{"compound": "amorphous ZrO2 on amorphous Al2O3", "system": "O atom (bonded to 3 Al at 1.76 to 1.83 Å; 2.4 Å from the defect's centre; 3.8 Å into the amorphous Al2O3 from the interface) at an O vacancy (charge +2; 3.1 Å into the amorphous Al2O3 from the interface) in a stack", "method": "PBEsol ΔSCF on HSE06 geometries", "remark": "atoms' shifts narrowly missed their lab check; one small model of the interface; includes a wider rearrangement of the stack; atoms move off their sites; the defect has rebonded away from its first site", "ΔEB(O 1s) relative to the same atom in the defect-free system [eV]": 0.86, "ΔEB^initial(O 1s) vs. the same atom without the defect [eV]": 0.85, "final-state (screening) contribution to the O 1s binding energy shift relative to the same atom in the defect-free structure [eV]": 0.01}
{"compound": "P at the Σ11 STGB (boundary plane (113), tilt axis [1-10]) in fcc Cu", "system": "substituting for Cu, 4.72 solute atoms per nm²", "method": "PBEsol + Landauer transport", "remark": "the same calculation in r2SCAN missed its lab check on pure metals' clean boundaries; may not be converged", "ΔγGB (specific resistance change from the clean GB) [fΩ m²]": 0.362, "area-normalized resistance [fΩ m²]": 0.427, "average reflection probability R [%]": 32.7, "Landauer conductance per unit area [×10¹⁵ S/m²]": 0.7650}